Simulation summary

1. OH/H-terminated Si(100)-(2×1) (one of each per dimer, all OH on the same side of the dimer row), surface Si atom (bonded to H and 2 Si, and to F of the adsorbate; 1.5 Å below the adsorbate-free surface's top heavy atom) beside reacted SF6 (split into F4S (with no bond to the surface) and 2 × F (on Si)), coverage 0.85 per nm²: r2SCAN ΔSCF on r2SCAN+rVV10 geometries (remark: its lab check passed, but had no case like this; other products may be lower) core-level Si 2p3/2 binding energy (from the vacuum level of the adsorbate-free surface, calibrated to one measured line) 104.97 eV, core-level Si 2p3/2 binding-energy shift (relative to the substrate's own line) 1.40 eV, initial-state part of the Si 2p3/2 shift (relative to the substrate's own line) 0.74 eV, final-state (screening) part of the Si 2p3/2 shift (relative to the substrate's own line) 0.66 eV
2. dried a-SiO<sub>2</sub> with strained, exposed Si atoms and 1.4 free OH groups per nm², surface Si atom (bonded to 3 O, and to Br of the adsorbate; 1.1 Å below the adsorbate-free surface's top heavy atom) beside reacted HfBr4 (split into Br3Hf (on O and Si) and Br (on Si)), coverage 0.69 per nm²: r2SCAN ΔSCF on r2SCAN+rVV10 geometries (remark: its lab check passed, but had no case like this; one small patch, and a learned potential made the glass; the surface is metastable, as it has a lower form; other products may be lower) core-level Si 2p3/2 binding energy (from the vacuum level of the adsorbate-free surface, calibrated to one measured line) 108.45 eV, core-level Si 2p3/2 binding-energy shift (relative to the substrate's own line) -0.36 eV, initial-state part of the Si 2p3/2 shift (relative to the substrate's own line) -0.02 eV, final-state (screening) part of the Si 2p3/2 shift (relative to the substrate's own line) -0.34 eV